Simulation summary

## ilmenite-type MnGeO3
derived from displacements and Berry phases for the dielectric response (r2SCAN+U) results
lowest IR-active phonon frequency: 205 cm-1

## Ca5VO6 (C2/m)
derived from displacements and Berry phases for the dielectric response (r2SCAN) results
lowest IR-active phonon frequency: 188 cm-1

## orthorhombic GdScO3
derived from displacements and Berry phases for the dielectric response (r2SCAN) results
lowest IR-active phonon frequency: 97 cm-1

## β-CuB4O7
derived from displacements and Berry phases for the dielectric response (r2SCAN+U) results
lowest IR-active phonon frequency: 171 cm-1

## Sr4V4O11 (Pm)
derived from displacements and Berry phases for the dielectric response (r2SCAN+U) results
lowest IR-active phonon frequency: 97 cm-1

## Gd3InO6 (R-3)
derived from displacements and Berry phases for the dielectric response (r2SCAN) results
lowest IR-active phonon frequency: 186 cm-1

## MgMo2O5 (Cmcm)
derived from displacements and Berry phases for the dielectric response (r2SCAN+U) results
lowest IR-active phonon frequency: 83 cm-1

## delafossite CuFeO2
derived from displacements and Berry phases for the dielectric response (r2SCAN+U) results
lowest IR-active phonon frequency: 123 cm-1

## Ba2Ni(OH)6 (P21/c)
derived from displacements and Berry phases for the dielectric response (r2SCAN+U) results
lowest IR-active phonon frequency: 85 cm-1

## LiMnTiO4 (P4322)
derived from displacements and Berry phases for the dielectric response (r2SCAN) results
lowest IR-active phonon frequency: 99 cm-1

## olivine LiMnPO4
derived from displacements and Berry phases for the dielectric response (r2SCAN+U) results
lowest IR-active phonon frequency: 127 cm-1